DFT results

Within LAK on r²SCAN geometries, an O atom (bonded to 3 In and 1 Ga; 2.54 Å from the defect) at an O vacancy (charge 0; the missing O was bonded to 1 In, 1 Ga and 1 Zn; nearest metals Ga at 1.5 Å, Zn at 1.7 Å, In at 2.3 Å, Zn at 3.0 Å and Zn at 3.2 Å) in low-density non-crystalline InGaZnO4 (mass density 5.24 g/cm³) (remark: such values missed their lab check; a learned potential made the glass; the structure isn't a minimum in HSE06) is found to have a quadrupole coupling C_Q of ¹⁷O of -3.56 MHz. tetragonal (P42/nmc) Hf0.5Zr0.5O2 with Ca on 6.25% of the cation sites and compensating vacancies on 3.12% of the O sites (stress-free, one quasi-random Hf15Zr15Ca2O62 cell) was studied in LDA (remark: not checked against measurements; the tetragonal cell is distorted, and is tetragonal only on average), where its mean optical permittivity equals 5.22. Within ωB97M-V//ωB97X-D3(BJ), the gas-phase dissociative electron attachment e⁻ + Ta(OEt)4 → Ta(OEt)3 + OEt⁻ (remark: not checked against measurements) is found to have a thermochemical threshold energy at 0 K of 2.17 eV. The reaction Si-N + HBr → Si-Br + H-N of one molecule with one Si-N bond in amorphous Si2N2O network (at one 1.73 Å bond picked for a low transition state, with the attacked Si bonded to 1 O and 3 N, and the leaving N to 3 Si at angles of 93° and 156° to the bond) was studied in r²SCAN+rVV10 (remark: barely checked against measurements; a learned potential made the glass; probably about 0.2 eV too low, to judge by coupled cluster on molecules; the highest of 2 saddles; the attacked bond doesn't fully break; a higher saddle may lie on the way), where its transition-state energy (relative to the free gas and the empty glass) equals 1.11 eV and its activation barrier (from the molecule's lowest state beside the bond) equals 0.49 eV. Within ωB97M-V//r²SCAN+rVV10, the reaction Zn* + Cl* + HCOOH(g) → Zn(HCOO)* + HCl(g) at a top Zn atom (originally bonded to 4 Cl) on δ-ZnCl2(100) (1.82 nm² cell) (remark: not checked against measurements) is found to have a reaction energy of the ligand's uptake of 0.19 eV. An interstitial molybdenum atom in m-HfO2 (charge -1, spin 1/2, about C1 symmetry, nucleus: O with 3 Hf at 2.12 to 2.17 Å and 1 Mo at 2.14 Å, 2.14 Å from the atom with the most spin) was studied in DD-PBE0 on HSE06 geometries, where its isotropic ¹⁷O hyperfine coupling a equals -0.76 MHz, its axial ¹⁷O hyperfine coupling b (A∥ = a + 2b) equals -5.07 MHz, its quadrupole coupling eQVzz/h of ¹⁷O equals 2.24 MHz and its net spin on the atom (in its Voronoi cell) equals 0.041 electrons. Within HSE06-D3(BJ)//r²SCAN+rVV10, the reaction Ru(acac)2(CO)2 → Ru(acac)2(CO)* + CO (Ru(acac)2(CO)2 = bis(acetylacetonato)dicarbonylruthenium) on (3 NH2 + 1 NH3) per 4 top Al atoms on AlN(0001) (1.00 nm² cell) (remark: not checked against measurements; the polar slab has an unscreened field) is found to have a reaction energy (from the separated reactants to the adsorbed products) of -0.01 eV, a reaction energy (from the separated reactants to the separated products) of 0.22 eV and a desorption energy of the gaseous product of 0.23 eV. An N atom (in C6H6N; bonded to H and C, and to 2 Cu of the surface) of the adsorbed product of the step aniline → NHPh* + H* (aniline dissociates at a bond to H) on adsorbate-free Cu(111) (coverage 1.14 per nm²) was studied in RPBE ΔSCF on r²SCAN+rVV10 geometries (remark: not checked against measurements; the product may have lower forms), where its core-level N 1s binding-energy shift (relative to N bonded to 2 H and C in gaseous aniline, after adding the adsorbate-free surface's work function) equals -2.71 eV.